vdW-DF3-opt1 predicts that Sr substituting for Ca (18-fold site) in CaPt3PdB [P6/mmm] (25% Sr) has a density of states within about 0.4 eV of the Fermi level of 0.469 states/eV per atom.